Computed values

At the hybrid DFT (HSE06) level, manganese hopping between interstitial positions in zinc-blende ZnSe (singly positive, unpaired electrons: 4) shows a migration barrier (in all three dimensions) of 0.42 eV.

According to CCSD(T) embedded in RPA+, boron hopping between interstitial positions in polar orthorhombic hafnium oxide (triply positive) (remark: this method missed its lab check) has a migration barrier (along [0 0 1]) of 0.68 eV.

According to HSE06 on a learned potential's paths, Be migration by the vacancy mechanism in CdBeS2 in Pmc21 (charge: 2, path: the easiest) has a migration barrier of 1.34 eV.

According to RPA+ on HSE06's orbitals, silicon hopping between interstitial positions in zinc-blende cadmium telluride (doubly positive) (remark: this method missed its lab check) has a migration barrier (in all three dimensions) of 0.69 eV.

According to DFT (r2SCAN), antimony hopping between interstitial positions in zinc-blende ZnS (singly negative) (remark: In r2SCAN a form with the displaced host atom further from the guest, or the host further rearranged, lies up to 0.2 eV below the lowest compact form) has a migration barrier (in all three dimensions) of 0.47 eV.

According to RPA+ on r2SCAN's orbitals, Sn migration by the vacancy mechanism in Si (diamond-cubic, on Si's site, paired with a vacancy of Si, charge -1, unpaired electrons: 1) (remark: The program warned of lost_moment; this method missed its lab check) has a migration barrier (in all three dimensions) of 1.42 eV.

According to HSE06 on a learned potential's paths, antimony vacancy diffusion in tellurantimony (antimony telluride) (ion charge: 3, path: the easiest) has a migration barrier of 1.18 eV.

According to DFT (r2SCAN), carbon hopping between interstitial positions in monoclinic zirconia (doubly negative) has a migration barrier (within the (1 0 0) plane) of 1.97 eV and a upper bound on the migration barrier (in all three dimensions) of 2.30 eV.

According to DFT (r2SCAN), boron hopping between interstitial positions in 4H-silicon carbide (singly positive) (remark: this method missed its lab check) has a migration barrier (within the (0 0 1) plane) of 0.94 eV.

At the DFT (r2SCAN) level, chromium hopping between interstitial positions in orthorhombic yttrium fluoride (triply positive, unpaired electrons: 3) (remark: The lowest form's or the saddle's largest moves, in the smaller cell and then in HSE06, add up to over 0.8 Å, so HSE06's value is less sure) shows a migration barrier (along [0 1 0]) of 2.53 eV and a upper bound on the migration barrier (in all three dimensions) of 2.86 eV.

According to hybrid DFT (HSE06), iron hopping between interstitial positions in α-quartz germanium dioxide (triply positive, unpaired electrons: 5) has a migration barrier (along [0 0 1]) of 0.37 eV.

At the hybrid DFT (HSE06) level, Cr migration by the interstitial mechanism in HfZrO4 in Pc (ordered ferroelectric, charge +3, unpaired electrons: 3) shows a migration barrier (along [1 0 0]) of 3.56 eV.